Calculated properties

[DFT-r2SCAN] a-In–Ga–Zn–O with cation ratio In:Ga:Zn = 5:1:6, Zn atom (bonded to 4 O; 3.18 Å from the defect) at interstitial H (charge -1; as H on metal; nearest metals Zn at 1.7 Å, Zn at 1.8 Å, Zn at 2.7 Å, Zn at 3.1 Å and Zn at 3.2 Å) (remark: such values missed their lab check; a learned potential made the glass; usually not the lowest form at this charge): C_Q (e²qQ/h) of ⁶⁷Zn = -21.2 MHz, EFG asymmetry parameter η = 0.70
[HSE06 on r²SCAN geometries] a-InGaZnO4, Zn atom (bonded to 4 O at 1.91 to 2.24 Å), pristine structure from quench run 2 (remark: such values missed their lab check; a learned potential made the glass): C_Q (e²qQ/h) of ⁶⁷Zn = 31.5 MHz
[LAK on r²SCAN geometries] a-In–Ga–Zn–O with cation ratio In:Ga:Zn = 1:3:6, Zn atom (bonded to 3 O; to 4 O without the defect; 1.77 Å from the defect) at an O vacancy (charge 0; the missing O was bonded to 2 In, 1 Ga and 1 Zn; nearest metals Zn at 1.8 Å, In at 1.8 Å, Ga at 2.3 Å, In at 2.6 Å and Zn at 3.3 Å) (remark: such values missed their lab check; a learned potential made the glass; it may ionize in a larger cell): C_Q (e²qQ/h) of ⁶⁷Zn = 34.7 MHz
[DFT-r2SCAN] gallium zinc oxide (amorphous, 1 Ga per 5 Zn), Zn atom (bonded to 3 O and 1 H; to 4 O without the defect; 1.76 Å from the defect) at interstitial H (charge -1; as H on metal; nearest metals Zn at 1.7 Å, Zn at 1.8 Å, Zn at 2.6 Å, Zn at 3.3 Å and Zn at 3.3 Å) (remark: such values missed their lab check; a learned potential made the glass; usually not the lowest form at this charge): C_Q (e²qQ/h) of ⁶⁷Zn = -22.3 MHz, EFG asymmetry parameter η = 0.46